Simulation summary

Calculations on triclinic KOsH2Br8 [P-1] with r2SCAN+rVV10 yield a sizes of spin moments (with spin-orbit coupling, Os) of 1.58 μB.